DFT results

Calculations on H diffusion along the Σ7 (321)[-111] symmetric tilt grain boundary in fcc Rh with PBEsol (remark: the same calculation in r2SCAN missed its lab check) yield a segregation energy from the energetically most favorable site in bulk rhodium (negative if exothermic) of -0.26 eV.